## tantalum phosphide (TaP) in #187, in the unit cell of MoP
PBE results
density of states within about 0.2 eV of the Fermi level: 0.151 states/eV per atom
mean Fermi velocity: 4.627 10⁵ m/s

## fluorite-type AuIn2, (111) plane strained biaxially by +3%, remaining dimensions unchanged
PBEsol results
density of states within about 0.2 eV of the Fermi level: 0.351 states/eV per atom
mean Fermi velocity: 11.41 10⁵ m/s
Drude plasma energy (mean over directions): 7.062 eV
Drude plasma energy (in the basal plane): 7.084 eV
Drude plasma energy (along c): 7.019 eV
resistivity times mean free path, ρλ (mean over directions): 11.93 10⁻¹⁶ Ω m²

## Lu-In compound LuIn3 in #221
PBEsol results
remark: doubtful
mean Fermi velocity: 7.275 10⁵ m/s

## BaPbMo2O8 in I-4
LDA results
hole mass (harmonic mean over directions): 2.030 m_e
energy of mixing from BaMoO4 and PbMoO4 in the I41/a structure: 6.730 meV/atom